Calculated properties

crystal & symmetry & method & result \\
\hline
orthorhombic In$_{2}$GaSb$_{3}$ & Imm2 & PET-OMat-S (machine-learned potential) & VRH shear modulus G 19.27 GPa; Young's modulus (Voigt–Reuss–Hill average) 49.35 GPa; ν (Hill average) 0.281; empirical-model Hv 2.909 GPa; longitudinal sound speed in the polycrystalline material 3.432 km s⁻¹; polycrystalline transverse sound velocity 1.895 km s⁻¹ \\
orthorhombic GaAl$_{2}$NP$_{2}$ & Imm2 & MACE-MPA-0 (machine-learned potential) & VRH shear modulus G 49.77 GPa; Young's modulus (Voigt–Reuss–Hill average) 128.6 GPa; ν (Hill average) 0.292; longitudinal sound speed in the polycrystalline material 7.239 km s⁻¹; polycrystalline transverse sound velocity 3.922 km s⁻¹; Debye temperature from elastic constants 506.0 K \\
orthorhombic NiCoRuSi$_{2}$ & Pmma & MACE-MPA-0 (machine-learned potential) & VRH shear modulus G 77.19 GPa; Young's modulus (Voigt–Reuss–Hill average) 206.9 GPa; highest Γ-point phonon frequency of the simulation cell 355.0 cm^-1; ν (Hill average) 0.340; longitudinal sound speed in the polycrystalline material 6.630 km s⁻¹; polycrystalline transverse sound velocity 3.263 km s⁻¹ \\
monoclinic MgIn$_{2}$S$_{2}$Te$_{2}$ & C2 & HSE06 & VRH shear modulus G 14.79 GPa; Young's modulus (Voigt–Reuss–Hill average) 37.70 GPa; ν (Hill average) 0.275; longitudinal sound speed in the polycrystalline material 3.294 km s⁻¹; polycrystalline transverse sound velocity 1.836 km s⁻¹; Debye temperature from elastic constants 193.8 K \\
monoclinic Co$_{4}$In$_{4}$Sn$_{2}$BiSb & Pm & PET-OMat-S (machine-learned potential) & VRH shear modulus G 32.93 GPa; Young's modulus (Voigt–Reuss–Hill average) 86.94 GPa; highest Γ-point phonon frequency of the simulation cell 188.8 cm^-1; mixing energy relative to Co$_{2}$In$_{2}$SnSb and Co$_{2}$In$_{2}$SnBi in the R3m structure 0.254 meV atom⁻¹; ν (Hill average) 0.320; longitudinal sound speed in the polycrystalline material 3.810 km s⁻¹ \\
monoclinic Ba$_{4}$Mg$_{4}$Bi$_{2}$SbAsH$_{4}$ & Pm & PET-OMAD-S (machine-learned potential) & VRH shear modulus G 20.23 GPa; Young's modulus (Voigt–Reuss–Hill average) 49.56 GPa; highest Γ-point phonon frequency of the simulation cell 813.1 cm^-1; mixing energy relative to Ba$_{2}$Mg$_{2}$BiSbH$_{2}$ and Ba$_{2}$Mg$_{2}$BiAsH$_{2}$ in the P21/m structure 1.778 meV atom⁻¹; ν (Hill average) 0.225; longitudinal sound speed in the polycrystalline material 3.251 km s⁻¹ \\
monoclinic Cu$_{4}$Au$_{4}$In & Cm & PET-MAD-S 1.6 (machine-learned potential) & VRH shear modulus G 26.14 GPa; Young's modulus (Voigt–Reuss–Hill average) 72.83 GPa; highest Γ-point phonon frequency of the simulation cell 176.3 cm^-1; ν (Hill average) 0.393; longitudinal sound speed in the polycrystalline material 3.280 km s⁻¹; polycrystalline transverse sound velocity 1.376 km s⁻¹ \\
rhombohedral Ni$_{2}$CuAl$_{4}$ & R3m & PET-OMat-S (machine-learned potential) & VRH shear modulus G 44.68 GPa; Young's modulus (Voigt–Reuss–Hill average) 119.0 GPa; elastic stiffness c11 160.2 GPa; elastic stiffness c12 100.3 GPa; elastic stiffness c13 70.73 GPa; elastic stiffness c33 271.4 GPa \\
orthorhombic Cs$_{2}$LiSb & Cmcm & PBEsol & VRH shear modulus G 5.48 GPa; Young's modulus (Voigt–Reuss–Hill average) 14.39 GPa; ν (Hill average) 0.312; longitudinal sound speed in the polycrystalline material 2.258 km s⁻¹; polycrystalline transverse sound velocity 1.181 km s⁻¹ \\
monoclinic Sr$_{2}$ZnO$_{3}$ & C2/c & MACE-MPA-0 (machine-learned potential) & VRH shear modulus G 38.62 GPa; Young's modulus (Voigt–Reuss–Hill average) 98.44 GPa; ν (Hill average) 0.274 \\
orthorhombic BeCdSe$_{2}$ & Pmc2$_{1}$ & SevenNet-l3i5 (machine-learned potential) & VRH shear modulus G 21.85 GPa; Young's modulus (Voigt–Reuss–Hill average) 57.89 GPa; ν (Hill average) 0.325; longitudinal sound speed in the polycrystalline material 4.086 km s⁻¹; polycrystalline transverse sound velocity 2.083 km s⁻¹; Debye temperature from elastic constants 244.2 K \\
HfZr3Co4Ni4In4 & P-43m & SevenNet-l3i5 (machine-learned potential) & VRH shear modulus G 33.61 GPa; Young's modulus (Voigt–Reuss–Hill average) 93.41 GPa; highest Γ-point phonon frequency of the simulation cell 174.6 cm^-1; mixing energy relative to HfCoNiIn and ZrCoNiIn in the F-43m structure -0.468 meV atom⁻¹; ν (Hill average) 0.390; longitudinal sound speed in the polycrystalline material 4.518 km s⁻¹ \\
orthorhombic Ti$_{2}$Mo$_{3}$Si$_{3}$ & Ibam & MACE-MPA-0 (machine-learned potential) & VRH shear modulus G 106.2 GPa; Young's modulus (Voigt–Reuss–Hill average) 275.0 GPa; ν (Hill average) 0.295; longitudinal sound speed in the polycrystalline material 7.404 km s⁻¹; polycrystalline transverse sound velocity 3.992 km s⁻¹; Debye temperature from elastic constants 543.1 K \\
tetragonal Ta$_{3}$TiV$_{4}$Si$_{4}$ & I4mm & PET-MAD-S 1.6 (machine-learned potential) & VRH shear modulus G 59.39 GPa; Young's modulus (Voigt–Reuss–Hill average) 160.2 GPa; highest Γ-point phonon frequency of the simulation cell 429.7 cm^-1; mixing energy relative to TaVSi and TiVSi in the P4/nmm structure -4.394 meV atom⁻¹; ν (Hill average) 0.349; longitudinal sound speed in the polycrystalline material 5.428 km s⁻¹ \\
cubic NaBa$_{2}$O$_{6}$I & Fm-3m & LDA & VRH shear modulus G 57.19 GPa; Young's modulus (Voigt–Reuss–Hill average) 143.8 GPa; elastic stiffness c11 181.8 GPa; elastic stiffness c12 56.90 GPa; elastic stiffness c44 53.93 GPa; ν (Hill average) 0.257 \\
rhombohedral Ag$_{2}$MnSnBr$_{6}$ & R-3 & PET-OMat-S (machine-learned potential) & VRH shear modulus G 8.17 GPa; Young's modulus (Voigt–Reuss–Hill average) 22.25 GPa; elastic stiffness c11 39.21 GPa; elastic stiffness c12 20.53 GPa; elastic stiffness c13 21.15 GPa; elastic stiffness c33 38.07 GPa \\
tetragonal Y$_{5}$Bi$_{4}$S & I4/m & PET-OMat-S (machine-learned potential) & VRH shear modulus G 31.21 GPa; Young's modulus (Voigt–Reuss–Hill average) 79.09 GPa; elastic stiffness c11 122.0 GPa; elastic stiffness c12 33.73 GPa; elastic stiffness c13 16.57 GPa; elastic stiffness c33 132.0 GPa \\
hexagonal IrCo$_{2}$Ni & P-6m2 & PET-OMat-S (machine-learned potential) & VRH shear modulus G 104.3 GPa; Young's modulus (Voigt–Reuss–Hill average) 267.1 GPa; elastic stiffness c11 372.8 GPa; elastic stiffness c12 143.0 GPa; elastic stiffness c13 111.8 GPa; elastic stiffness c33 353.5 GPa \\
orthorhombic Ca$_{3}$MgF$_{8}$ & Immm & PBEsol & VRH shear modulus G 24.83 GPa; Young's modulus (Voigt–Reuss–Hill average) 67.03 GPa; mixing energy relative to MgF$_{2}$ and CaF$_{2}$ in the P42/mnm structure 20.85 meV atom⁻¹; ν (Hill average) 0.349; longitudinal sound speed in the polycrystalline material 6.145 km s⁻¹; polycrystalline transverse sound velocity 2.956 km s⁻¹ \\
Y3Pd2Mg & P4/mmm & SevenNet-l3i5 (machine-learned potential) & VRH shear modulus G 16.01 GPa; Young's modulus (Voigt–Reuss–Hill average) 44.18 GPa; elastic stiffness c11 95.49 GPa; elastic stiffness c12 54.75 GPa; elastic stiffness c13 48.76 GPa; elastic stiffness c33 67.29 GPa \\
orthorhombic Pd$_{4}$MnPt$_{5}$Ni$_{4}$ & Amm2 & MACE-MPA-0 (machine-learned potential) & VRH shear modulus G 73.18 GPa; Young's modulus (Voigt–Reuss–Hill average) 195.7 GPa; highest Γ-point phonon frequency of the simulation cell 236.8 cm^-1; ν (Hill average) 0.337; longitudinal sound speed in the polycrystalline material 4.598 km s⁻¹; polycrystalline transverse sound velocity 2.277 km s⁻¹ \\
orthorhombic Sc$_{5}$As$_{3}$Se$_{3}$ & Pmm2 & PET-OMat-S (machine-learned potential) & VRH shear modulus G 4.87 GPa; Young's modulus (Voigt–Reuss–Hill average) 13.70 GPa; highest Γ-point phonon frequency of the simulation cell 312.2 cm^-1; ν (Hill average) 0.407; longitudinal sound speed in the polycrystalline material 3.019 km s⁻¹; polycrystalline transverse sound velocity 1.194 km s⁻¹ \\
tetragonal PdAuSn & I4mm & MACE-MPA-0 (machine-learned potential) & VRH shear modulus G 19.98 GPa; Young's modulus (Voigt–Reuss–Hill average) 56.15 GPa; elastic stiffness c11 106.7 GPa; elastic stiffness c12 87.96 GPa; elastic stiffness c13 88.98 GPa; elastic stiffness c33 158.5 GPa \\
monoclinic Rb$_{2}$InGaAs$_{2}$O & Cm & r²SCAN & VRH shear modulus G 20.40 GPa; Young's modulus (Voigt–Reuss–Hill average) 50.26 GPa; mixing energy relative to Rb$_{2}$In$_{2}$As$_{2}$O and Rb$_{2}$Ga$_{2}$As$_{2}$O in the C2/m structure 9.293 meV atom⁻¹; ν (Hill average) 0.232; longitudinal sound speed in the polycrystalline material 3.518 km s⁻¹; polycrystalline transverse sound velocity 2.079 km s⁻¹ \\